Calculated properties

formula; symmetry; system; method; remark; result
cubic RhZrAs; F-43m, no. 216; neutral native rhodium interstitial (Rh_i), 24 atoms per supercell; HSE06; doubtful; calculated largest spacing between adjacent energy levels near the Fermi level 0.470 eV
(110) monoclinic Al5Ni3Pt2 surface; P2/m, no. 10; slab thickness = 10.9 Å; PBEsol; -; surface energy γ 2.0 J/m²
(110) tetragonal Cu5Ta surface; P4/mmm, no. 123; slab thickness = 7.7 Å; HSE06; -; WF 4.4 eV
(110) cubic InPd2Er surface; Fm-3m, no. 225; slab thickness = 9.4 Å; PBEsol; -; calculated E_gap 0.0 eV
monoclinic Mg5SrTe2Se4; C2, no. 5; -; PET-OMAD-S+D3(BJ) (machine-learned potential); -; incompressibility 58 GPa
(001) orthorhombic SnPd5Mg6 surface; Immm, no. 71; slab thickness = 13.3 Å; optPBE-vdW; doubtful: it includes the strain energy of another functional's geometry; surface energy γ 1.2 J/m²
CaLaSe2; P4/mmm; K substituting for La, 6.25% K; r2SCAN; -; mean density of states in a window of roughly ±0.4 eV centred on EF 0.357 states/eV per atom
IrInO4; P2/c; (001) surface, 10.6 Å film; LDA (VWN); -; mean density of states in a window of roughly ±0.2 eV centred on EF 0.710 states/eV per atom
(110) cubic AlFeMnTi surface; F-43m, no. 216; slab thickness = 4.1 Å; PBEsol+DMFT; -; "maximum long-time d-shell magnetic moment in the paramagnetic phase 2.391 μ_B; maximum short-time (τ = 0) d-shell moment 2.857 μ_B"
tetragonal ZnPt5; P4/mmm, no. 123; nickel atom occupying a platinum lattice site (Ni_Pt) (site 2 of 3), 1 out of 20; r2SCAN; -; "a 2.756 Å; lattice parameter c 11.65 Å; average nearest-neighbor distance at the 12-coordinate dopant site 2.715 Å; relative variation of the volume per atom -1.157 %"
rhombohedral BiTlLiCs; R3m, no. 160; -; HSE06; -; "calculated largest spacing between adjacent energy levels near the Fermi level 0.668 eV; calculated electronic gap between occupied and empty levels 0.668 eV"
Sr2Pd4As3; I-4m2; -; PET-OMAD-S (machine-learned potential); -; "GH 31.46 GPa; E_Hill 84.76 GPa; elastic stiffness coefficient c11 135.8 GPa; elastic stiffness coefficient c12 58.60 GPa; elastic stiffness coefficient c13 73.74 GPa; elastic stiffness coefficient c33 152.4 GPa"
tetragonal Ga2CoMn; P4/mmm, no. 123; nickel atom occupying a cobalt lattice site (Ni_Co), 1 out of 8; MACE-MPA-0 (machine-learned potential); -; substitutional energy -0.2 eV
triclinic Ta2ThO7; P-1, no. 2; neutral thorium vacancy defect (Vac_Th), 40 atoms per supercell; PBEsol; doubtful: it relaxed to a cell whose proportions differ from the given one's by over 8%; "net spin magnetic moment per cell 2 μ_B; max. atomic spin moment ms 0.422 μ_B"
Ba2CaCr2O6; I4/mmm; neutral Ba vacancy, 44-atom cell, from the pure elements; r²SCAN+rVV10; doubtful: it includes the strain energy of another functional's geometry; defect formation energy 5.9 eV
monoclinic Pb3S2Br2; C2/m, no. 12; -; HSE06; -; calculated minimum direct energy gap 2.099 eV
orthorhombic Cd3Zn2Sc6Si; Amm2, no. 38; -; PBEsol; -; E_f -0.4 eV atom⁻¹
tetragonal Mg2SrH6; P4/mmm, no. 123; neutral hydrogen vacancy defect (Vac_H) (site 3 of 3), 72 atoms per supercell; HISS; -; "calculated largest spacing between adjacent energy levels near the Fermi level 2.031 eV; calculated electronic gap between occupied and empty levels 1.634 eV; net spin magnetic moment per cell 1 μ_B; max. atomic spin moment ms 0.024 μ_B"
(110) cubic PtRhFeMg surface; F-43m, no. 216; slab thickness = 4.3 Å; HISS; doubtful: the cells may be in different spin or electronic states, so their differences needn't come from the stated change; "mean density of states in a window of roughly ±0.2 eV centred on EF 0.267 states/eV per atom; spin polarization P close to the Fermi level -28.58 %; max. atomic spin moment ms 3.649 μ_B"
Ba2ThAg2Se5; C2/m; (010) surface, 6.5 Å film; PBEsol; -; E_vac − E_VBM 4.2 eV
trigonal TiHf2SiC4; P3m1, no. 156; tantalum atom occupying a titanium lattice site (Ta_Ti), 1 out of 4; PBEsol; -; substitutional energy 0.2 eV
rutile-type zirconia; -; neutral interstitial hydrogen (H_i), 24 atoms per supercell; r2SCAN; doubtful; "net spin magnetic moment per cell 0.009 μ_B; max. atomic spin moment ms 0.001 μ_B"
(10-10) C14 V2Zr surface; -; slab thickness = 13.4 Å; BEEF-vdW; -; WF 3.8 eV
Sr2LaRh4Sb3; P-4m2; neutral Sb vacancy (4-fold site), 30-atom cell; r²SCAN+SOC; -; mean density of states in a window of roughly ±0.4 eV centred on EF 0.650 states/eV per atom